Calculated properties

Formula & System & Method & Remark & ΔE$_{seg}$ for the most stable segregation site, bulk Ir substitutional reference (negative = attractive) [eV] \\
\hline
Ti segregated at the Σ5 (210)[001] symmetric tilt grain boundary in fcc Ir & solute concentration at the boundary of 1 atom/0.83 nm² & PBEsol & the same calculation in r2SCAN missed its lab check & -0.12 \\